Calculated properties

* FeCo2Pt3 (P4/mmm): DFT-PBEsol elastic constant C13 180.3 GPa, elastic constant C33 344.1 GPa, elastic constant C44 141.3 GPa, largest spin moment on one atom 2.830 μB
* ordered AlP<sub>0.8</sub>As<sub>0.2</sub> (I-4): DFT-PBE elastic constant C13 58.82 GPa, elastic constant C33 121.0 GPa, elastic constant C44 58.38 GPa, Poisson's ratio (Hill average) 0.261, Vickers hardness (empirical estimate) 6.846 GPa, longitudinal speed of sound in a polycrystal 7.356 km/s
* AgCuCl<sub>2</sub> (P3m1): DFT-PBE elastic constant C13 33.87 GPa, elastic constant C33 67.35 GPa, elastic constant C44 4.44 GPa, Poisson's ratio (Hill average) 0.422, longitudinal speed of sound in a polycrystal 3.195 km/s, transverse speed of sound in a polycrystal 1.173 km/s
* HfMoN<sub>2</sub> (P-6m2): DFT-PBEsol elastic constant C13 176.3 GPa, elastic constant C33 665.9 GPa, elastic constant C44 194.2 GPa, Poisson's ratio (Hill average) 0.242, longitudinal speed of sound in a polycrystal 7.008 km/s, transverse speed of sound in a polycrystal 4.088 km/s
* Al5GaN6 (P31m): DFT-PBEsol elastic constant C13 103.3 GPa, elastic constant C33 365.9 GPa, elastic constant C44 105.9 GPa, Poisson's ratio (Hill average) 0.255, Vickers hardness (empirical estimate) 17.63 GPa, longitudinal speed of sound in a polycrystal 9.707 km/s
* lithium gallium sulfide (I-42d): DFT-PBE elastic constant C13 39.29 GPa, elastic constant C33 63.46 GPa, elastic constant C44 33.14 GPa, Poisson's ratio (Hill average) 0.293, longitudinal speed of sound in a polycrystal 5.134 km/s, transverse speed of sound in a polycrystal 2.777 km/s
* ordered AlP<sub>0.2</sub>As<sub>0.6</sub>Sb<sub>0.2</sub> (R3m): DFT-PBE elastic constant C13 32.45 GPa, elastic constant C33 132.6 GPa, elastic constant C44 33.32 GPa, Poisson's ratio (Hill average) 0.255, Vickers hardness (empirical estimate) 5.748 GPa, longitudinal speed of sound in a polycrystal 5.738 km/s
* Sb<sub>2</sub>STe<sub>2</sub> (R3m): PBE+D3(BJ) elastic constant C13 27.79 GPa, elastic constant C33 50.11 GPa, elastic constant C44 35.89 GPa
* GeBi<sub>2</sub>Sb<sub>2</sub>Te<sub>7</sub> (P3m1): DFT (LDA) elastic constant C13 29.92 GPa, elastic constant C33 57.49 GPa, elastic constant C44 39.53 GPa